First-principles data

According to the study of doping limits (r2SCAN, against HSE06's band edges), CdAs₂ (space group I4₁22) has an n-type Fermi-level pinning position below the conduction band edge of -0.43 eV and an EF − EV at the p-type doping limit of 0.03 eV. At the r2SCAN level, Cu₂Al₂SeS₃ (space group C2) shows a V/N of 19.1 Å³/atom. At the r2SCAN level, the (510) surface plane of Sc₅O₂ (space group C2/c) (remark: on (510), with the saddle 0.54 eV below the gas) shows an energy barrier for dissociating gaseous NH₃ on the surface (r²SCAN) of 0.00 eV. At the r2SCAN+rVV10 level, the (211) surface of Al2GeTe (space group I-42d) shows a specific surface energy of 0.85 J/m^2. At the r2SCAN level, Br in dilute solid solution in Nb₄AlC₃ MAX phase shows a solution energy of Br on the C site of 4.05 eV, an enthalpy of solution of Br substituting for C at the solubility limit of 5.56 eV and a volume change per Br atom substituting for C of 16.3 Å3. At the r2SCAN+rVV10 level, Rb2BaCl6 (space group P-1) shows a formation energy of -2.06 eV atom⁻¹. According to r2SCAN, TaNb6In (space group Pm-3) has a formation energy of -0.07 eV atom⁻¹. According to r2SCAN, FeZr₃₂Te₃₁ (space group Cm) has a site magnetic moment (max.) of 2.78 μB, a Js of 0.01 T, a magnitude of the spin polarisation P at the Fermi energy of 12 % and a FM stabilisation energy against the most favourable competing order of 4 meV per magnetic atom. According to r2SCAN, the (001) surface plane of Zr₄SiN₂ (space group Cmcm) has a specific surface energy of 2.07 J/m^2. According to r2SCAN, the (001) surface plane of ZrTi₂O (space group Cmmm) has a work function φ of 3.67 eV. At the PBEsol level, ZrNbSn (space group I4/mmm) shows a formation energy of -0.45 eV atom⁻¹. At the DD-r2SCANH with spin-orbit coupling level, HgZnS₂ (space group R3m) shows a DD-r2SCANH minimum direct gap minus fundamental gap of 0.00 eV.